Calculated properties

When monoclinic La$_2$HfZrN$_2$O$_4$ (space group C2, #5) is calculated with SevenNet-0 (machine-learned potential), the G$_{Hill}$ is 72.32 GPa, the Young's modulus (Voigt–Reuss–Hill average) is 188.2 GPa, the largest normal-mode wavenumber at the simulation cell's Brillouin-zone center is 737.4 1/cm, the excess enthalpy over a mechanical mixture of I212121 LaHfNO$_2$ and I212121 LaZrNO$_2$ is 0.338 meV atom⁻¹, the ν$_{VRH}$ is 0.301 and the speed of sound (longitudinal, polycrystalline) is 5.847 km/s.
We ran hybrid DFT (HSE06) on Cd3Zn2Se3STe (space group Cm) (-1% uniaxial strain along [010]) (remark: without LO-TO splitting) and found that its highest phonon wavenumber at q = 0 (without LO–TO splitting) is 295 1/cm.
When trigonal Ta$_2$NbSi$_3$C$_6$ (space group P3m1, #156) is calculated with MACE-MPA-0 (machine-learned potential), the volume is 12.4 Å3/atom.
We ran DFT (PBEsol) on rhombohedral GeC (space group R$\bar{3}$m, #166) (-0.5% isotropic strain within the (0001) plane) and found that its strain-induced change in total energy is 0.914 meV atom⁻¹ and its mean in-plane normal stress in the tension-positive convention is -2.295 GPa.